Task: estimate the r²SCAN+rVV10 result for Ag16Zn8CrSn7Te8S24 in Cm.
Answer: ρ_calc 5.29 g/cc, energy relative to competing phases 104 meV per atom, E_coh per atom 3.30 eV/atom and DOS at EF 0.00 per eV per atom

Q: What does r²SCAN+U give for orthorhombic Fe₂MgO₄ in Imma, orthorhombic?
A: The maximum local moment m_max is 3.94 μ_B, the spontaneous magnetization is 0.00 T and the energy of the lowest non-ferromagnetic order relative to the ferromagnetic state is -211 meV per magnetic atom.
Experimentally, Fe2MgO4 (magnesioferrite, Fd-3m) has a saturation magnetisation of 0.138 T. Experimentally, Fe2MgO4 (spinel, Fd-3m) has an ordered moment of 3.89 μB (for Fe, Fe3+ on tetrahedral A site, 14 mol% Mg on A sites, neutron diffraction).